Formula, System, Theory, Remark, Reaction enthalpy at 298 K [eV]
reaction MoO2Cl2(g) + CH3OH(g) → Mo(s) + HCHO(g) + O2(g) + 2 HCl(g), -, ωB97M(2) with measured sublimation enthalpies, the same calculation in ωB97M-V missed its lab check, 5.70
reaction Ru(EtCp)(dmpd)(g) + 22/3 H2(g) → Ru(s) + 16/3 C2H4(g) + 10/3 CH4(g), "dmpd: 2,4-dimethylpentadienyl", CCSD(T) with measured sublimation enthalpies, -, -1.06